Simulation summary

| Crystal | System | Theory | Remark | C_Q(¹⁷O) [MHz] |
|---|---|---|---|---|
| a-InGaZnO4 at a low density of 5.53 g/cm³ | O atom (bonded to 1 In, 1 Ga and 1 Zn; 2.48 Å from the defect) at interstitial H (charge -1; as H on metal; nearest metals Ga at 1.7 Å, Ga at 2.0 Å, Zn at 2.9 Å, Ga at 2.9 Å and Ga at 3.4 Å) | HSE06 on r2SCAN geometries | such values missed their lab check; a learned potential made the glass; usually not the lowest form at this charge; includes a lasting rearrangement of the glass | 4.22 |